With PET-OMat-S (machine-learned potential), we obtain for Hg6Cd2SeS3Te4 (space group Pm, #6) an enthalpy of formation of -0.23 eV/atom.

Calculations on the sodium mercury selenide Na2HgSe2 (space group I4/mmm, #139) with MACE-MPA-0 (machine-learned potential) yield an enthalpy of formation of -0.76 eV/atom.

Calculations on the calcium zirconium niobium oxide CaZrNb2O8 (space group I-4m2, #119) with GGA-PBEsol yield an enthalpy of formation of -2.94 eV/atom.

Calculations on Hf6TiMoC6N2 (space group Imm2) with WC (remark: doubtful: it includes the strain energy of another functional's geometry) yield an enthalpy of formation of -1.14 eV/atom.

With GGA-PBEsol, we obtain for the iridium platinum silicide IrPt3Si4 (space group Pm, #6) an enthalpy of formation of -0.77 eV/atom.

Calculations on the cadmium tin oxide Cd6SnO8 (space group Fm-3m, #225) with DFT-LDA (remark: doubtful: it includes the strain energy of another functional's geometry) yield an enthalpy of formation of -1.39 eV/atom.

With r²SCAN+D3(BJ)-ATM, we obtain for the rubidium scandium sulfide RbScS2 (space group R-3m, #166) an enthalpy of formation of -2.09 eV/atom.

With SevenNet-0 (machine-learned potential), we obtain for the bismuth aluminum oxide BiAlO3 (space group Pcca, #54) an enthalpy of formation of -2.15 eV/atom.

With PET-OMat-S (machine-learned potential), we obtain for intermetallic Pt2Cu3 (space group P4/mmm, #123) an enthalpy of formation of -0.11 eV/atom.

With DFT-LDA, we obtain for HfSnS2Te2 (space group P2/m, #10) (remark: doubtful: it includes the strain energy of another functional's geometry) an enthalpy of formation of -0.68 eV/atom.

With r²SCAN, we obtain for the cerium cobalt antimonide CeCoSb2 (space group P4/nmm, #129) (remark: doubtful) an enthalpy of formation of -0.66 eV/atom.

With PET-OMat-S (machine-learned potential), we obtain for the barium magnesium gold silicide BaMg2AuSi (space group I4mm, #107) an enthalpy of formation of -0.48 eV/atom.

Calculations on W2STe3 (space group P-3m1) with vdW-DF2 yield an enthalpy of formation of -0.10 eV/atom.

Calculations on intermetallic BaMgGa3 (space group I-4m2, #119) with GGA-PBEsol yield an enthalpy of formation of -0.42 eV/atom.

With HSE, we obtain for ordered InAs0.4Sb0.6 (space group Cm, #8) (remark: doubtful: it includes the strain energy of another functional's geometry) an enthalpy of formation of -0.27 eV/atom.

Calculations on the cesium tantalum oxide Cs3TaO4 (space group I-42m, #121) with TM (remark: doubtful: it includes the strain energy of another functional's geometry) yield an enthalpy of formation of -2.21 eV/atom.